DFT results

At the SCAN level, HgMgSeTe (Pmn21) shows a volume of 30.2 Å³ per atom. According to MACE-MPA-0 (machine-learned potential), Ba2Hf2ZrO8 (C2/m) has an energy of formation of -3.47 eV per atom. At the PBEsol level, Co3Pt (I4/mmm) shows a density of states within about 0.2 eV of the Fermi level of 1.085 states/eV per atom, a spin polarisation near the Fermi level of -74.34 % and a largest spin moment on one atom of 1.832 μB. At the SevenNet-0 (machine-learned potential) level, Mn2CoAl2B2 (Cmmm) (remark: doubtful: it relaxed to a cell whose proportions differ from the given one's by over 8%) shows an energy of formation of -0.56 eV per atom.